Calculated properties

Compound	Case	Theory	Remark	Adsorption energy (negative if bound) [eV]
N2 adsorbed on hydroxylated wurtzite ZnO(10-10), with 3.0 terminal OH, 3.0 bridging OH and 3.0 H2O per nm²	coverage 0.75 per nm², intact	r2SCAN+rVV10	not checked against measurements	-0.18